DFT results

Task: estimate the r2SCAN meta-GGA result for a Zn atom (with a share of the trapped electrons; neighbours O at 1.99, 2.02 and 2.03 Å; nearest metal In at 2.55 Å; 5.51 Å from the defect) at interstitial H (charge -1; as a hydroxyl; nearest metals Zn at 2.5 Å, Ga at 2.6 Å, Ga at 2.6 Å, Zn at 2.7 Å and In at 3.0 Å) in non-crystalline InGaZnO4 (remark: not checked against measurements; a learned potential made the glass; it may ionize in a larger cell; metals trap two of the electrons, and in HSE06 such forms are almost never as stable as charge +1; includes a lasting rearrangement of the glass; without the cell's charged background, about 0.2 eV higher per unit of positive charge; with the core hole its sign may differ).
Answer: initial-state Zn 1s core-level binding energy shift relative to the Zn average in the defect-free film 0.71 eV and initial-state contribution to the Zn 1s binding energy shift, referenced to the same atom with no defect present 0.52 eV